| Compound | Space group | Method | Heat of formation [eV per atom] |
|---|---|---|---|
| rhombohedral Ti2FeAl3 | No. 166 | DFT-r2SCAN | -0.37 |
| cubic IrTe2 | No. 205 | r2SCAN+rVV10 | -0.26 |